Simulation summary

With DFT-PBEsol, we obtain for LiHSe (Cc) (+1.6% uniaxial strain along [001]) an energy relative to the unstrained cell of 0.342 meV/atom and a uniaxial stress, positive in tension of 0.395 GPa.